First-principles data

Mn7Fe [P4/mmm] was studied in r2SCAN meta-GGA, where its bulk modulus B equals 89 GPa.
Within r2SCAN meta-GGA, the (312) face of Au2Ca5 [C2/c] is found to have an electron work function of 2.85 eV.
Within r2SCAN+rVV10, the (001) surface of Rb2KGdI6 [C2] (remark: perhaps lowered by a distortion) is found to have an E_surf of 0.22 J m-2.
Within r2SCAN meta-GGA, the (101) face of Sn8Ga15PtO32 [P1] is found to have an E_surf of 0.69 J m-2.
Within r2SCAN meta-GGA, CoNb4Si [P4/mcc] is found to have a degree of elongation of the equilibrium particle shape of 1, a Wulff shape flatness of 1.03, an average surface energy of the equilibrium crystal shape of 2.586 J m-2, an E_form (5 nm NP) of -0.032 eV/atom and an equilibrium crystal shape (ECS) sphericity Ψ of 0.97.
RhBO3 [R-3c] was studied in derived from a search for surface states (r2SCAN), where its fraction of the bulk semilocal band gap retained at the surface equals 55 %.
Within r2SCAN+rVV10, InPtMg [F-43m] is found to have a theoretical density of 8.90 g/cm3, a ΔE vs. competing phases of 28 meV atom⁻¹, a cohesive energy of 4.17 eV/atom and a density of states at the Fermi level of 0.42 per eV per atom.
Within HSE06 hybrid DFT, CaTe2O5 [P21/c] is found to have a theoretical smallest valence-to-conduction band separation at the same k-point of 4.82 eV.
Within r2SCAN meta-GGA, Zr4LiTe8 [C2/m] is found to have a heat of formation of -1.10 eV/atom.
HgBiO3 [R-3c] was studied in r2SCAN meta-GGA, where its heat of formation equals -0.75 eV/atom.
The (0001) face of PtIr2La6 [P-31m] was studied in DFT (PBEsol), where its E_surf equals 0.72 J m-2.
Within r2SCAN (on a learned potential's structures, which DFT didn't relax again where its forces were small, with any size correction from that potential's own relaxations), germanium monoxide [P212121] is found to have a lowest energy barrier for long-range migration of interstitial Cu of 0.547 eV.
GeW6O18 [Amm2] was studied in r2SCAN meta-GGA, where its theoretical band gap equals 0.00 eV.
A neutral vacancy on the Nb sublattice (VNb) in ZnPt2Nb [P4/mmm] (μ_Nb at the Nb-rich limit) was studied in r2SCAN meta-GGA, where its energy of formation equals 2.53 eV.
The (11-1) face of GaPd2Ca2 [C2/c] was studied in r2SCAN meta-GGA (remark: on (11−1), S next to Ca, H to Ca and Pd), where its H2S dissociated-state energy with the fragments next to each other (r2SCAN meta-GGA) equals -2.38 eV.
Within r2SCAN meta-GGA, a neutral vacancy on the O sublattice (VO) in Sn4TiO10 [P-1] (μ_O at the O-rich limit) is found to have an energy of formation of 4.37 eV.